ZrO2(-111) (monoclinic, hydroxylated, bridging OH at 4.5 nm⁻²), surface Zr atom (bonded to 6 O and H, and to C of the adsorbate; 1.3 Å below the adsorbate-free surface's top heavy atom) beside intact adsorbed InMe3, adsorbed at an areal density of 0.75/nm²
functional: PBEsol ΔSCF on r2SCAN+rVV10 geometries
remark: its lab check passed, but had no case like this; its calibration, in a metal, may not carry over; a bond of the surface opens; less sure for a transition metal in a compound
Zr 3d5/2 BE (vs. E_vac of the adsorbate-free surface, one-point calibration to experiment): 186.06 eV